DFT results

Within r²SCAN on HSE06 geometries, As on N's site next to Mn on Ga's site in wurtzite GaN [P63mc] (charge -1, spin 5/2, about C3v symmetry, nucleus: Ga with 3 N at 1.94 to 1.95 Å and 1 As at 2.25 Å, 3.84 Å from the atom with the most spin, mean of 3 alike) is found to have a nuclear quadrupole coupling constant (NQCC) of gallium-69 of -4.92 MHz and a spin-up minus spin-down electron count in the atom's Voronoi cell of 0.017 electrons.